Calculated properties

formula; space group; system; method; remark; result; expt.
Y2O3; R-3c; +0.75% biaxial strain in the (0001) plane; DFT (PBE); doubtful; direction-averaged hole mass mh (harmonic mean) 2.207 m0; -
rock-salt LiCl; Fm-3m; -; HSE06 hybrid DFT; -; theoretical lowest direct bandgap 7.639 eV; band gap = 9.4 eV (NaCl structure)